## rhombohedral MoB₂P₄ (11-20) surface in R3m
r2SCAN results
IP: 4.85 eV

## SrZnO2 in Pnma, (101) surface
r2SCAN+rVV10 results
IP: 4.28 eV

## CaN in C2/m, (31-1) surface
r2SCAN+rVV10 results
IP: 2.73 eV

## rhombohedral LiDySe₂ (0001) surface in R-3m
r2SCAN results
remark: 4f levels left out
IP: 4.70 eV